Simulation summary

compound	symmetry	system	method	remark	result
Sr3Rh2Au2Ge4	Immm	-	r²SCAN	-	principal EFG component V_zz at the Au site 39.9 ×10²¹ V/m²; EFG asymmetry parameter η at the Au site 0.10; magnitude of C_Q(Au) 528 MHz; highest ν_NQR(Au) 264 MHz
Sc6RhAs2	P-62m	-	r²SCAN	-	magnon stiffness 624 meV Å²; exchange stiffness parameter 5.2 pJ/m
NaCa3OsO6	R-3c	189Os Mössbauer spectrum	r²SCAN	-	Os quadrupole coupling constant 1.50 mm/s; principal EFG component V_zz at the Os site 2.11 ×10²¹ V/m²; EFG asymmetry parameter η at the Os site 0.00
triclinic C₃₀H₃₀O₄	P-1	-	r²SCAN+rVV10 shifted to the HSE06 gap	-	n(589 nm) 1.37; α_direct at λ = 589 nm 13 per μm
Mn2TaSe6	C2/m	-	r²SCAN + SOC	-	orbital magnetic moment of manganese with spins along [4 0 −3] 0.029 μ_B; m_orb(Mn) for M ∥ b 0.026 μ_B
Y2(CN2)3	R-3c	interstitial Y, in equilibrium with the phases into which the crystal would decompose	r²SCAN with HSE06 band edges	-	formation energy (charge +1, Fermi level at VBM) -0.56 eV
monoclinic Co₃Ni₄Pt₂	C2/m	-	r²SCAN + SOC	-	magnetic anisotropy constant K 0.85 MJ/m³; MCA energy 0.081 meV per magnetic atom; anisotropy field B_a 2.0 T; magnetic hardness parameter κ 0.99; theoretical (BH)_max 220 kJ/m³
monoclinic LaO₃V	P2₁/c	-	r²SCAN+U shifted to the HSE06 gap	-	refractive index n (λ → ∞) 2.26; high-frequency dielectric constant ε_∞ 5.13; n(589 nm) 2.39; Δn(λ → ∞) 0.214; refractive-index anisotropy at 589 nm 0.392; reciprocal dispersive power 8.3
tetragonal Ge₁₀Ir₄Y₅	P4/mbm	-	r²SCAN	-	principal EFG component V_zz at the Ir site -9.14 ×10²¹ V/m²; EFG asymmetry parameter η at the Ir site 0.81; magnitude of C_Q(Ir) 180 MHz; highest ν_NQR(Ir) 99.6 MHz
LaAu2ZnSi	I-4m2	-	r²SCAN	-	principal EFG component V_zz at the Au site 12.5 ×10²¹ V/m²; EFG asymmetry parameter η at the Au site 0.73
cubic O₈W₂Zr	P2₁3	niobium on the zirconium site	r²SCAN with HSE06 band edges	-	zero-phonon line for hole capture in charge state 0 3.89 eV
monoclinic AuBa₃O	C2/m	197Au Mössbauer spectrum	r²SCAN+rVV10	-	quadrupolar splitting for Au 3.03 mm/s; principal EFG component V_zz at the Au site 28.5 ×10²¹ V/m²; EFG asymmetry parameter η at the Au site 0.13
hexagonal FeSb₂Sc₃Zr₃	P-62m	-	r²SCAN + SOC	-	magnetic anisotropy constant K 0.14 MJ/m³; MCA energy 0.17 meV per magnetic atom
Cu₃TaSe₄(110)/YFeO₃(001)	-	-	r²SCAN+rVV10	-	ideal work of separation 0.84 J/m^2; interface dipole barrier 1.79 eV
monoclinic I₄NaU	C2/m	-	r²SCAN+rVV10	-	calculated monolayer band gap 0.93 eV; calculated monolayer minimum same-spin direct bandgap 0.95 eV
LaPd₃(111) on top of GeSb₂Te₄(0001)	-	-	r²SCAN+rVV10 with HSE06 band edges	this method failed a lab check: a barrier's change between two metals on one substrate	n-type barrier height 0.09 eV; p-type barrier height 0.03 eV